| Compound | Symmetry | Case | Theory | Remark | Result |
|---|---|---|---|---|---|
| Ge3Si4C3 | Cm | - | MN15-L | doubtful: the k-mesh, or the interpolation on it, may be too coarse | density of states within about 0.2 eV of the Fermi level 0.085 states/eV per atom |
| Au2CdGeTe4 | I-42m | - | SCAN | - | density of states within about 0.2 eV of the Fermi level 0.111 states/eV per atom |
| Y2CoMnCSi2 | Cm | - | DFT (r2SCAN) | - | density of states within about 0.2 eV of the Fermi level 0.439 states/eV per atom |
| B5NAs2Sb2 | R3m | - | DFT (r2SCAN) | - | density of states within about 0.2 eV of the Fermi level 0.053 states/eV per atom |
| epsilon-tungsten hemicarbide | - | - | rSCAN | - | density of states within about 0.2 eV of the Fermi level 0.550 states/eV per atom |
| MoSiC2 | P-4m2 | - | TPSS | - | density of states within about 0.2 eV of the Fermi level 0.714 states/eV per atom; mean Fermi velocity 3.749 10⁵ m/s |
| Hf4Mn | Ibam | +0.5% biaxial strain in the (001) plane | BEEF-vdW | - | density of states within about 0.2 eV of the Fermi level 1.139 states/eV per atom; spin polarisation near the Fermi level -8.05 %; largest spin moment on one atom 0.928 μB |
| NiAl4 | I4/m | biaxial ε_∥ = -1.2%, (001) plane | DFT (PBEsol) | - | density of states within about 0.2 eV of the Fermi level 0.408 states/eV per atom; energy relative to the unstrained cell 2.504 meV/atom; mean in-plane stress, positive in tension -2.542 GPa |
| W2ReSSe5 | Cm | biaxial ε_∥ = -3%, (001) plane | rev-vdW-DF2 | - | density of states within about 0.2 eV of the Fermi level 0.335 states/eV per atom; energy relative to the unstrained cell 22.35 meV/atom; mean in-plane stress, positive in tension -6.354 GPa |
| PbP | R-3m | - | DFT (LDA) | - | density of states within about 0.2 eV of the Fermi level 0.291 states/eV per atom; mean Fermi velocity 6.877 10⁵ m/s |
| GaGe | F-43m | in the SnGe lattice | rSCAN | - | density of states within about 0.2 eV of the Fermi level 0.710 states/eV per atom; mean Fermi velocity 6.414 10⁵ m/s |
| HfTi3C2N2 | Pmmm | - | DFT (LDA) | - | density of states within about 0.2 eV of the Fermi level 0.293 states/eV per atom |
| PtSi2 | Pnnm | on the lattice of PtGe2 | hybrid DFT (HSE06) | - | density of states within about 0.2 eV of the Fermi level 0.275 states/eV per atom; shear modulus (Hill average) 66.38 GPa; Young's modulus (Hill average) 161.1 GPa; Poisson's ratio (Hill average) 0.213; longitudinal speed of sound in a polycrystal 4.790 km/s; transverse speed of sound in a polycrystal 2.892 km/s |
| BaCrS2 | P4/nmm | - | DFT (r2SCAN) | - | density of states within about 0.2 eV of the Fermi level 0.118 states/eV per atom; spin polarisation near the Fermi level 100 %; largest spin moment on one atom 3.307 μB |
| ScHfGa | P4/nmm | in the ScHfSn lattice | DFT (PBEsol) | - | density of states within about 0.2 eV of the Fermi level 0.907 states/eV per atom |
| BaAu | Pnma | - | PBEsol+D3(BJ) | - | density of states within about 0.2 eV of the Fermi level 0.637 states/eV per atom |
| YbPd2Pt | P4/mmm | biaxial ε_∥ = +0.8%, (001) plane | DFT (r2SCAN) | doubtful: the average over energy may be far from the value at the Fermi level itself, and can even change the other way | density of states within about 0.2 eV of the Fermi level 4.517 states/eV per atom |
| TaNbC2 | P-6m2 | at a pressure of 5 GPa | SCAN | - | density of states within about 0.2 eV of the Fermi level 0.347 states/eV per atom; mean Fermi velocity 4.837 10⁵ m/s |
| HfFe2Al | Fm-3m | - | MN15-L | - | density of states within about 0.2 eV of the Fermi level 0.856 states/eV per atom; mean Fermi velocity 2.876 10⁵ m/s; spin polarisation near the Fermi level -40.79 %; largest spin moment on one atom 2.665 μB |
| LaNiAs | P6_3/mmc | in the LaNiSb lattice | rMS-RPBEl | - | density of states within about 0.2 eV of the Fermi level 0.402 states/eV per atom; largest spin moment on one atom 0.000 μB |
| CoPd2PtSe6 | R-3 | - | DFT (r2SCAN) | - | density of states within about 0.2 eV of the Fermi level 0.500 states/eV per atom |
| Pt2CuZn | Cmmm | - | hybrid DFT (HSE06) | - | density of states within about 0.2 eV of the Fermi level 0.246 states/eV per atom; mean Fermi velocity 10.49 10⁵ m/s |
| SrMg6Al2 | P4/mmm | - | vdW-DF-cx | doubtful | density of states within about 0.2 eV of the Fermi level 0.388 states/eV per atom |
| Ti2Pt6B | Fm-3m | - | DFT (PBEsol) | doubtful: two programs disagree under PBEsol | density of states within about 0.2 eV of the Fermi level 1.396 states/eV per atom; spin polarisation near the Fermi level 46.36 %; largest spin moment on one atom 0.789 μB |
| AgSnBi2Te4 | P2/m | - | LAK | - | density of states within about 0.2 eV of the Fermi level 0.599 states/eV per atom |
| TiN | P63/mmc | at 1.5 GPa | SCAN | - | density of states within about 0.2 eV of the Fermi level 0.412 states/eV per atom |
| Au2InSn | P4/mmm | - | TM | - | density of states within about 0.2 eV of the Fermi level 0.398 states/eV per atom |
| W5Se2 | I4/mmm | - | optPBE-vdW | - | density of states within about 0.2 eV of the Fermi level 0.553 states/eV per atom |
| HfNbS4 | P2/m | - | MN12-SX | - | density of states within about 0.2 eV of the Fermi level 0.281 states/eV per atom |
| Fe3Co3Ni4 | P3m1 | - | hybrid DFT (HSE06) | - | density of states within about 0.2 eV of the Fermi level 0.355 states/eV per atom; spin polarisation near the Fermi level -38.07 %; largest spin moment on one atom 3.155 μB |
| A15 trimolybdenum silicide | - | biaxial ε_∥ = +1.5%, (001) plane | rMS-RPBEl | doubtful | density of states within about 0.2 eV of the Fermi level 0.498 states/eV per atom |
| Cu6SiGe | Pmm2 | -3% uniaxial deformation along [100] | LDA (VWN) | - | density of states within about 0.2 eV of the Fermi level 0.274 states/eV per atom |